DFT results

[r²SCAN] Pt2Si (space group I4/mmm), in tension along [001], other stresses relaxed (remark: past the first instability in r2SCAN): volumetric strain at a tensile strain of 17.5% = 8.2 %, volumetric strain at a tensile strain of 20% = 9.6 %, volumetric strain at a tensile strain of 22.5% = 11.0 %, volumetric strain at a tensile strain of 25% = 12.5 %, volumetric strain at a tensile strain of 27.5% = 14.1 %, volumetric strain at a tensile strain of 30% = 15.6 %
[HSE06] interstitial H in amorphous In-Hf-Zn oxide (In:Hf:Zn = 3:1:2), 145-atom sample no. 6, Fermi level at the conduction band minimum, against ½H2 (remark: a learned potential made the glass; not checked against measurements): lowest defect formation energy over all sites, charge state +1 = -1.24 eV, most-stable-site formation energy (charge -1, only hydridic H counted at -1) = 0.37 eV
[r2SCAN+rVV10] a-Si:H (10% H, H12Si108 cell), one Kr atom, solute at rest in its lowest-energy site in one amorphous cell, centred 2.83 Å from the nearest atom of the solute-free host, minimum solute–host separation r(Kr–Si) = 3.01 Å (remark: a learned potential made the glass): guest harm. vib. freq. (highest, glass fixed) = 150 cm⁻¹, ω_harm of the guest (2nd highest mode, fixed host) = 110 cm⁻¹, 3rd highest harmonic vibrational wavenumber of the guest in the rigid glass = 50 cm⁻¹
[r2SCAN on HSE06 geometries] hexagonal La2O3 (space group P-3m1), Al on La's site next to Y on La's site, charge -1, spin 1/2, about Cs symmetry, nucleus: Y with 7 O at 2.20 to 2.99 Å and 1 Al at 3.19 Å, part of the defect and with the most spin (remark: the isotropic part lacks core polarization): ⁸⁹Y isotropic hyperfine coupling constant = -4.83 MHz, ⁸⁹Y dipolar hyperfine coupling constant T (A∥ = A_iso + 2T) = -1.04 MHz
[ωB97X-D3(BJ)] the gas-phase ligand exchange ScCl3 + SiF4 → ScCl2F + SiClF3: r(Sc–Cl) of the reacting bond in the first reactant = 2.27 Å, Mayer bond order of the reacting Sc-Cl bond in the first reactant = 1.09, Hirshfeld charge of Sc in the first reactant = 0.70 e, second reactant's reacting Si–F bond length = 1.57 Å, Mayer bond order in reactant 2 of the Si–F bond involved in the reaction = 1.20, Hirshfeld atomic charge q(Si) in the second reactant = 0.69 e
[rev-vdW-DF2] hydroxylated monoclinic HfO2(-111), with 2.3 terminal OH and 2.3 bridging OH per nm², band of the Hf-O stretch of OH bonded to two Hf (the lower in wavenumber of 2 such; one mode per cell) at the reacting site after the step O-H* + HfCl4 → O-HfCl3* + HCl, 1.3 nm² cell (remark: such values missed their lab check in r2SCAN+rVV10; the product may have lower forms; less sure, as it couples to atoms that were held): band position (harmonic approximation) = 421 cm⁻¹
[rev-vdW-DF2 on r2SCAN+rVV10 geometries] single NO molecule on a free-standing h-BN monolayer containing a ten-atom hole of two fused rings, with one H on each of its 8 rim atoms, defect relaxes to a structure with nonequivalent sides, one referred to as upper, at the TS for threading through: net magnetic moment = 1 μ_B
[PBEsol] Cu (space group Fm-3m), B adatom on the (111) surface, B adsorbed at a mid-terrace hcp site, coordinated to 3 terrace Cu atoms, on unreconstructed stepped (557) with 12.4 Å terraces and close-packed, square-microfacet A steps, one B every 7.6 Å along the step direction (remark: converged only to about 0.04 eV): ΔΦ relative to the clean surface = 0.09 eV